First-principles data

Formula, Space group, System, Method, Remark, Calculated band gap [eV], experiment
α-arsenic tritelluride, -, "under biaxial strain of -2.4% in the (100) plane, other dimensions fixed", HSE06+D3, -, 0.59, "unstrained As2Te3 (monoclinic, C2/m): band gap = 1.0 eV (0 K)"
L11 PtCo, -, -, r2SCAN meta-GGA, -, 0.00, "PtCo (phase not stated): band gap = 0 eV (metallic, no gap)"
Fe4IrCuGe2, P-4m2, -, HSE06 hybrid DFT, -, 0.00, -
Ti6NbAl5, Cmmm, +0.8% equibiaxial strain in (010), HSE06 hybrid DFT, -, 0.00, -
PbSn2Be2Te5, I4mm, -, GW (G0W0@HSE06), doubtful, 0.18, -
Cs2Hg2Se3, C2/m, -, evGW0@PBEsol, -, 1.14, -
NiSb2Se6, C2/m, -, HISS, -, 0.00, -
ordered W0.5Mo0.5Pt, Cmmm, -, BEEF-vdW, -, 0.00, -
ordered SnSe0.75Te0.25, -, "2D sheet, strained +1.5% along both in-plane axes", HSE06 hybrid DFT, -, 1.59, -
Hf3S2Se2Te2, P3m1, -, HSE12, doubtful, 0.26, -
TiCu3, Pm-3m, on the lattice of TiPd3, HISS, -, 0.00, -
MnPtNi2, P4/mmm, lattice fixed to that of MnPtPd2, HSE03, -, 0.00, -
Ga5Al3Se7S, P3m1, -, r2SCAN+D3(BJ), -, 1.25, -
Mo2SSe3, P3m1, "+3% biaxial strain in the (0001) plane, other dimensions held", HSE06@PBE, -, 0.75, -
Mg4PdAg2, R-3m, -, DFT (PBEsol), -, 0.00, -
MnAg3, Pm-3m, lattice fixed to that of MnPt3, revTPSS, -, 0.00, -